DFT results

GaZnAu2Sr (I-4m2, No. 119)
functional: DFT (r2SCAN)
density of states at the Fermi level with spin-orbit coupling: 0.45 per eV per atom